| Compound | Space group | System | Method | Volume [Å³/atom] |
|---|---|---|---|---|
| Cu7Ag | Fm-3m | - | LDA+SOC | 11.6 |
| monoclinic CsTiSe2 | C2/c, no. 15 | (100)-plane biaxial strain: -2% | PBEsol | 33.3 |